Simulation summary

[r2SCAN meta-GGA] SrCu₄Ag [Cmmm, #65]: C_abs/V of a small sphere in water (400–700 nm) = 30 μm²/μm³, C_abs/V of a small sphere in water (700–1350 nm) = 3.9 μm²/μm³
[r2SCAN meta-GGA] SrYZn₂ [P4/mmm, #123]: C_abs/V of a small sphere in water (400–700 nm) = 23 μm²/μm³, C_abs/V of a small sphere in water (700–1350 nm) = 7.1 μm²/μm³
[r2SCAN meta-GGA] TaCoGa₅ [P4/mmm, #123]: C_abs/V of a small sphere in water (400–700 nm) = 14 μm²/μm³, C_abs/V of a small sphere in water (700–1350 nm) = 5.6 μm²/μm³
[r2SCAN meta-GGA] Co2HfAl [Fm-3m]: C_abs/V of a small sphere in water (400–700 nm) = 11 μm²/μm³, C_abs/V of a small sphere in water (700–1350 nm) = 6.0 μm²/μm³
[r2SCAN meta-GGA] Zr₄ZnSnC₂ [P6̄m2, #187]: C_abs/V of a small sphere in water (400–700 nm) = 16 μm²/μm³, C_abs/V of a small sphere in water (700–1350 nm) = 6.4 μm²/μm³
[r2SCAN+rVV10] ZrTi₂Se₆ [C2/m, #12]: C_abs/V of a small sphere in water (400–700 nm) = 16 μm²/μm³, C_abs/V of a small sphere in water (700–1350 nm) = 2.8 μm²/μm³
[r2SCAN meta-GGA] Y₄CuC₂S [P6̄m2, #187]: C_abs/V of a small sphere in water (400–700 nm) = 16 μm²/μm³, C_abs/V of a small sphere in water (700–1350 nm) = 3.5 μm²/μm³
[r2SCAN meta-GGA] SrRu4As12 [Im-3]: C_abs/V of a small sphere in water (400–700 nm) = 4.8 μm²/μm³, C_abs/V of a small sphere in water (700–1350 nm) = 4.1 μm²/μm³
[r2SCAN meta-GGA] CaRh₃Sn₂ [P6/mmm, #191]: C_abs/V of a small sphere in water (400–700 nm) = 25 μm²/μm³, C_abs/V of a small sphere in water (700–1350 nm) = 3.9 μm²/μm³
[r2SCAN meta-GGA] MgAg₇Zn₂Sb₂ [Cmmm, #65]: C_abs/V of a small sphere in water (400–700 nm) = 15 μm²/μm³, C_abs/V of a small sphere in water (700–1350 nm) = 3.9 μm²/μm³
[r2SCAN meta-GGA] TiPd₂Au [P4/mmm, #123]: C_abs/V of a small sphere in water (400–700 nm) = 7.4 μm²/μm³, C_abs/V of a small sphere in water (700–1350 nm) = 3.9 μm²/μm³
[r2SCAN meta-GGA] Cu₇Au₃Al₄ [C2/m, #12]: C_abs/V of a small sphere in water (400–700 nm) = 21 μm²/μm³, C_abs/V of a small sphere in water (700–1350 nm) = 3.4 μm²/μm³
[r2SCAN meta-GGA] Y4PtAg3 [P4/mmm]: C_abs/V of a small sphere in water (400–700 nm) = 34 μm²/μm³, C_abs/V of a small sphere in water (700–1350 nm) = 7.1 μm²/μm³
[r2SCAN meta-GGA] Ca₃Ag₂Ge₄ [C2/m, #12]: C_abs/V of a small sphere in water (400–700 nm) = 16 μm²/μm³, C_abs/V of a small sphere in water (700–1350 nm) = 6.9 μm²/μm³
[r2SCAN meta-GGA] YRuRh₂C [P4/mmm, #123]: C_abs/V of a small sphere in water (400–700 nm) = 11 μm²/μm³, C_abs/V of a small sphere in water (700–1350 nm) = 4.3 μm²/μm³
[r2SCAN+rVV10] KMo₃S₃ [P6₃/m, #176]: C_abs/V of a small sphere in water (400–700 nm) = 4.9 μm²/μm³, C_abs/V of a small sphere in water (700–1350 nm) = 0.95 μm²/μm³
[r2SCAN+rVV10] Cu2PdSiTe4 [I-42m]: C_abs/V of a small sphere in water (400–700 nm) = 13 μm²/μm³, C_abs/V of a small sphere in water (700–1350 nm) = 15 μm²/μm³
[r2SCAN meta-GGA] CaCuAl₂ [Cmcm, #63]: C_abs/V of a small sphere in water (400–700 nm) = 15 μm²/μm³, C_abs/V of a small sphere in water (700–1350 nm) = 6.5 μm²/μm³
[r2SCAN meta-GGA] CaPb [P4/mmm]: C_abs/V of a small sphere in water (400–700 nm) = 29 μm²/μm³, C_abs/V of a small sphere in water (700–1350 nm) = 3.0 μm²/μm³
[r2SCAN meta-GGA] YPdP [Pnma, #62]: C_abs/V of a small sphere in water (400–700 nm) = 10 μm²/μm³, C_abs/V of a small sphere in water (700–1350 nm) = 2.8 μm²/μm³
[r2SCAN meta-GGA] Ca₂Ag₉Sn [R3̄m, #166]: C_abs/V of a small sphere in water (400–700 nm) = 26 μm²/μm³, C_abs/V of a small sphere in water (700–1350 nm) = 3.5 μm²/μm³
[r2SCAN meta-GGA] CaMg₄In₁₅ [P4/mmm, #123]: C_abs/V of a small sphere in water (400–700 nm) = 4.9 μm²/μm³, C_abs/V of a small sphere in water (700–1350 nm) = 0.99 μm²/μm³
[r2SCAN meta-GGA] Pt₃Cu₄Au [I4/mmm, #139]: C_abs/V of a small sphere in water (400–700 nm) = 18 μm²/μm³, C_abs/V of a small sphere in water (700–1350 nm) = 4.3 μm²/μm³
[r2SCAN meta-GGA] ordered TiGe₀.₅Si₁.₅ [C222₁, #20]: C_abs/V of a small sphere in water (400–700 nm) = 11 μm²/μm³, C_abs/V of a small sphere in water (700–1350 nm) = 5.5 μm²/μm³